Simulation summary

fluorinated monoclinic HfO2(001), with 7.6 bridging F per nm², surface O atom (bonded to N of the adsorbate; 2.2 Å above the adsorbate-free surface's top heavy atom) beside reacted NF3 (split into NO (with O from the slab, with no bond to the surface) and 3 × F (on Hf)), coverage 0.95 per nm² | r2SCAN+rVV10 (remark: one of several forms of this termination; the surface is metastable, as it has a lower form; other products may be lower) | r(O_surf–N_ads) 1.10 angstrom